| Formula | System | Theory | Remark | Result |
|---|---|---|---|---|
| amorphous Ga-Zn oxide (Ga:Zn = 5:1) | Ga atom (bonded to 4 O; 3.83 Å from the defect) at an O vacancy holding one H (charge -1; as H on metal; the missing O was bonded to 3 Ga; nearest metals Ga at 1.5 Å, Ga at 1.5 Å, Ga at 1.8 Å, Ga at 3.3 Å and Ga at 3.5 Å) | HSE06 on r²SCAN geometries | such values missed their lab check; a learned potential made the glass; metals trap two of the electrons | ⁷¹Ga QCC (C_Q) -17.0 MHz |
| In-Ga-O in the amorphous phase (In:Ga at. ratio 1:5) | Ga atom (bonded to 5 O; to 4 O without the defect; 3.81 Å from the defect) at an O vacancy with one H 2.9 Å away (charge -1; as H on metal; the missing O was bonded to 4 Ga; the metals nearest to the vacant site are Ga at 1.4 Å, Ga at 1.5 Å, Ga at 2.4 Å, Ga at 3.5 Å and Ga at 3.8 Å) | LAK on r²SCAN geometries | such values missed their lab check; a learned potential made the glass; metals trap two of the electrons, and in HSE06 such forms are almost never as stable as charge +1 | ⁷¹Ga QCC (C_Q) 18.5 MHz |
| amorphous Ga-Zn oxide (Ga:Zn = 2:1) | Ga atom (with a share of the trapped electrons; neighbours O at 1.87, 1.97 and 1.98 Å; nearest metal Zn at 2.60 Å; 1.54 Å from the defect) at an O vacancy with one H 2.0 Å away (charge -1; as H on metal; the missing O was bonded to 2 Ga and 2 Zn; the metals nearest to the vacant site are Ga at 1.5 Å, Zn at 1.6 Å, Ga at 2.0 Å, Zn at 2.7 Å and Zn at 2.8 Å) | HSE06 on r²SCAN geometries | such values missed their lab check; a learned potential made the glass; metals trap two of the electrons | ⁷¹Ga QCC (C_Q) -26.7 MHz; electric field gradient asymmetry parameter 0.43 |
| In-Ga-O in the amorphous phase (In:Ga at. ratio 1:2) | Ga atom (neighbours O at 1.78, 1.90 and 1.97 Å; H at 1.54 Å; nearest metal Ga at 2.94 Å; 1.54 Å from the defect) at an O vacancy with one H 4.3 Å away (charge +1; as H on metal; the missing O was bonded to 1 In and 2 Ga; the metals nearest to the vacant site are Ga at 1.9 Å, In at 2.0 Å, Ga at 2.3 Å, In at 2.9 Å and Ga at 3.5 Å) | LAK on r²SCAN geometries | such values missed their lab check; a learned potential made the glass | ⁷¹Ga QCC (C_Q) -31.3 MHz; electric field gradient asymmetry parameter 0.76 |